r2SCAN gives BiCuPtS2(1 5 0) [Cmc21] a surface energy γ of 0.47 J m-2.